Calculations on SnGeF6 (R-3) with DFT (r2SCAN) yield a ΔEf of -2.55 eV/atom.
With r2SCAN0, we obtain for Sr3Y8CrF32 (Cm) (remark: the magnetic order is undecided) a maximum on-site magnetic moment of 3.10 Bohr magnetons and a volume magnetization μ0M of 0.08 T.
With DFT (r2SCAN), we obtain for Ti2BO (P-6m2) a shear modulus of 153 GPa and a Young's modulus E of 373 GPa.
With r2SCAN+rVV10, we obtain for VO2F (Cc) a B0 of 41 GPa.
With r2SCAN+rVV10, we obtain for NaAgNi2V2O8 (P21/m) a computed E_gap of 2.01 eV.
Calculations on a (112)-oriented surface of Cu2Au5In (I4/mmm) with DFT (r2SCAN) yield a work function φ of 4.64 eV.
With r2SCAN+rVV10, we obtain for WMoSe2S2 (Pmma) a B0 of 54 GPa.
With DFT (r2SCAN), we obtain for a (0001)-oriented surface of Cs2SrO2 (R-3m) an ionisation energy of 1.91 eV.